clean Co(0001), surface Co atom (bonded to H and 9 Co, and to Ge of the adsorbate; 0.1 Å above the adsorbate-free surface's top heavy atom; one of 3 alike) beside reacted GeH4 (split into GeH (on Co) and 3 × H (on Co)), coverage 1.19 per nm²; RPBE ΔSCF on r²SCAN+rVV10 geometries (remark: its lab check passed, but had no case like this; other products may be lower; about the mean of a spin-split line); core-level Co 2p3/2 binding-energy shift (relative to the substrate's own line): -0.10 eV